Computed values

Calculations on the (010) facet of CaSn (Cmcm) (11.5 Å thick film) with DFT-PBEsol yield a D(E) averaged from about 0.2 eV below to about 0.2 eV above EF of 0.471 states/eV per atom. With DFT-PBEsol, we obtain for the (010) surface of Ti2SiGe (C2/m) (7.3 Å film) a D(E) averaged from about 0.2 eV below to about 0.2 eV above EF of 0.742 states/eV per atom. Calculations on the (100) surface of Pd5Cu2 (C2/m) (5.5 Å film) with WC yield a D(E) averaged from about 0.2 eV below to about 0.2 eV above EF of 1.457 states/eV per atom. With DFT-PBEsol, we obtain for α-Ta2C (P-3m1) a D(E) averaged from about 0.2 eV below to about 0.2 eV above EF of 0.237 states/eV per atom and an avg. Fermi velocity vF of 4.186 10⁵ m/s. With DFT-PBEsol, we obtain for Ti4SiPd (P-6m2) a D(E) averaged from about 0.2 eV below to about 0.2 eV above EF of 0.936 states/eV per atom. Calculations on the (10-10) surface of Re2C (P63/mmc) (9.9 Å film) with PBEsol+SOC yield a D(E) averaged from about 0.2 eV below to about 0.2 eV above EF of 0.505 states/eV per atom. With DFT-r2SCAN, we obtain for the (110) facet of PtGa4 (Ccce) (10.1 Å thick film) a D(E) averaged from about 0.2 eV below to about 0.2 eV above EF of 0.324 states/eV per atom. With rev-vdW-DF2, we obtain for a (10-10) surface slab of Zn (thickness ~11 Å, In replacing the outermost Zn atoms) a D(E) averaged from about 0.2 eV below to about 0.2 eV above EF of 0.345 states/eV per atom. With DFT (LDA), we obtain for an atomically thin sheet of SnSTe (P3m1) (3L) a D(E) averaged from about 0.2 eV below to about 0.2 eV above EF of 0.333 states/eV per atom. With DFT-PBEsol, we obtain for the (10-10) facet of hcp Cu (10.9 Å thick film) a D(E) averaged from about 0.2 eV below to about 0.2 eV above EF of 0.361 states/eV per atom. With WC, we obtain for the (001) facet of B27 TiSi (5.0 Å thick film) a D(E) averaged from about 0.2 eV below to about 0.2 eV above EF of 1.261 states/eV per atom. With DFT-PBE, we obtain for the (100) facet of TiPtSi2 (Pmn21) (8.0 Å thick film) a D(E) averaged from about 0.2 eV below to about 0.2 eV above EF of 0.495 states/eV per atom.